formula; space group; system; method; remark; result; lab value
TiVWSi6; Fmm2; -; PET-MAD-S 1.6 (machine-learned potential); -; ΔH_f -0.36 eV atom⁻¹; -
BaLaPt4; F-43m; at the lattice parameters of CaLaPt4; MS-B86bl; -; D(E) averaged from about 0.2 eV below to about 0.2 eV above E_F 0.619 states/eV per atom; -
InAl2P2Sb; P3m1; -; PET-OMAD-S (machine-learned potential); -; "second-order elastic constant C44 26.10 GPa; ν_H 0.316; estimated Vickers hardness (empirical correlation) 4.077 GPa; v_L (polycrystal) 5.004 km/s; shear sound speed (polycrystalline) 2.597 km/s; elastic Debye temperature θ_D 298.5 K"; -
GdCuOSe; P4/nmm; +0.75% uniaxial strain along [100]; HSE06; without LO-TO splitting; highest phonon wavenumber at q = 0 (without LO–TO splitting) 500 cm-1; -
CrGa4; Im-3m; -; PBEsol; -; volume 17.4 Å^3/atom; -
Hf2InC; R3m; -; r²SCAN; -; "mass density 11.41 g/cm^3; average distance from each atom to its closest neighbor 2.481 Å; unit cell dimension a 3.305 Å; lattice constant c 22.34 Å; avg. NN distance at the In site (13 neighbors) 3.266 Å"; Hf2InC (P63/mmc): density = 11.57 g/cm³ (theoretical density from lattice parameters)
ordered Mo0.75W0.25O3; P1; -; r²SCAN; -; "unit cell dimension a 5.143 Å; b-axis length 5.277 Å; lattice constant c 7.790 Å; mass density 5.213 g/cm^3; average distance from each atom to its closest neighbor 1.759 Å"; -
Cs2Pb2O3; R-3m; -; PBEsol; -; volume 26.8 Å^3/atom; -
TiMnRhSn; F-43m; -; PBEsol; -; ΔH_f -0.48 eV atom⁻¹; -
WPt2In; P4/mmm; -; OFR2; -; ΔH_f -0.25 eV atom⁻¹; -
RbLi2As; R-3m; -; LDA; -; lowest zone-centre optic mode frequency (negative when imaginary) 47.81 cm-1; -
Ti3Nb3Au2; R32; -; r²SCAN; -; "unit cell dimension a 7.261 Å; lattice constant c 8.967 Å; mass density 9.932 g/cm^3; average distance from each atom to its closest neighbor 2.637 Å"; -
MnOs2Al3; Cmmm; -; MS1; doubtful: it includes the strain energy of another functional's geometry; ΔH_f -0.43 eV atom⁻¹; -
MoAs2; C2/m; (001)-plane biaxial strain: +1.6%, cell clamped out of plane; HSE06; -; "D(E) averaged from about 0.2 eV below to about 0.2 eV above E_F 0.206 states/eV per atom; E(ε) − E(0) 9.817 meV per atom; average in-plane stress (σ_xx + σ_yy)/2 (tensile > 0) 5.721 GPa"; -
MgN6; Fddd; -; r2SCAN-L; doubtful: it relaxed to a cell whose proportions differ from the given one's by over 8%; volume 15.9 Å^3/atom; -
RbK2F3; Immm; -; PBEsol; without LO-TO splitting; highest phonon wavenumber at q = 0 (without LO–TO splitting) 305 cm-1; -
Al2CO; I-42d; -2% uniaxial strain along [100]; PBEsol; -; theoretical band gap 1.74 eV; -
ZnCrP2O7; P1; -; r²SCAN; -; ΔH_f -2.21 eV atom⁻¹; -
VSe; P-6m2; -; PET-OMAD-S (machine-learned potential); -; "G_VRH 93.57 GPa; Young's modulus (Voigt–Reuss–Hill average) 231.5 GPa; second-order elastic constant C11 232.0 GPa; second-order elastic constant C12 88.49 GPa; second-order elastic constant C13 91.81 GPa; second-order elastic constant C33 328.9 GPa"; -
HfNbCSi; Pmn21; -; v2-sregTM; -; D(E) averaged from about 0.2 eV below to about 0.2 eV above E_F 0.495 states/eV per atom; -
AgPS3; Immm; -; PBEsol; -; average electron effective mass 0.52 m_e; -
FeSnF6; R-3; -; r²SCAN; -; magnetic moment per atom 0.50 μ_B/atom; -
TiSi2C3; P3m1; -; HSE06; -; theoretical lowest direct bandgap 2.016 eV; -
ordered Ba0.5Sr0.5O2; Cmmm; (100) plane strained biaxially by -0.5%; r²SCAN; -; "E(ε) − E(0) 0.441 meV per atom; average in-plane stress (σ_xx + σ_yy)/2 (tensile > 0) -0.899 GPa"; -